First-principles data

According to PBEsol ΔSCF on r2SCAN+rVV10 geometries, a surface N atom (bonded to 3 Si; 0.4 Å below the adsorbate-free surface's top heavy atom) beside reacted CF4 (split into CF2 (on N) and 2 × F (on Si)) on bare (0001) face of beta-Si3N4 (coverage 0.67 per nm²) (remark: its lab check passed, but had no case like this; the surface is metastable, as it has a lower form; other products may be lower) has a N 1s binding energy (referenced to the vacuum level of the adsorbate-free surface, calibrated to one measured line) of 403.61 eV and a N 1s BE shift from the substrate signal of 0.80 eV.